Calculated properties

Formula	Space group	Theory	Remark	Energy of mixing from ZnTe and MgTe in the F-43m structure [meV/atom]
ZnMg3Te4	P-43m, #215	r2SCAN+D3(BJ)	doubtful: it includes the strain energy of another functional's geometry	14.15